{"formula": "CoPd2Zn3", "sg": "P4/mmm, no. 123", "xc": "PBEsol", "ρ [g/cc]": 10.08, "energy above the convex hull of competing phases [meV/atom]": 32, "density of states at the Fermi energy [per eV per atom]": 0.23}